Computed values

We ran r²SCAN on Ti2Si3C5 in R3m (uniaxial [1-100] strain of -0.8%) (remark: doubtful) and found that its electron band mass is 0.75 m_e.

We ran r2SCAN+D3(BJ) on WSeTe in P-6m2 (-1.5% biaxial strain in the (0001) plane) and found that its electron band mass is 0.46 m_e.

We ran PBEsol+SOC on GaAl3P2As2 in Pm (+1.6% uniaxial strain along [001]) (remark: doubtful) and found that its electron band mass is 0.33 m_e.

We ran PBE on Au6KRbS4 in Cm (uniaxial [001] strain of -0.75%) and found that its electron band mass is 0.37 m_e.

When Al2InYN4 in Pmm2 is calculated with PBEsol (remark: doubtful), the electron band mass is 0.31 m_e.

We ran PBEsol on CrCsS2 in R-3m and found that its electron band mass is 0.49 m_e.

When SnSi4C5 in I-4 is calculated with PBEsol (remark: doubtful), the electron band mass is 0.31 m_e.

When lithium orthophosphate in I4/mmm is calculated with PBE, the electron band mass is 1.07 m_e.

When ZnCdMgO3 in P2_1 ((001) biaxial strain, ε = +3%) is calculated with r²SCAN, the electron band mass is 0.25 m_e.

We ran PBEsol on Sr2BN2Br in R-3m and found that its electron band mass is 0.37 m_e.

When SnTiBa2O6 in P4/mmm (using the Sr2TiSnO6 cell parameters) is calculated with PBEsol (remark: doubtful), the electron band mass is 0.62 m_e.

When AlGaIn3Sb5 in P1 (P1 ordering, 47% unlike pairs) is calculated with mBJ, the electron band mass is 0.03 m_e.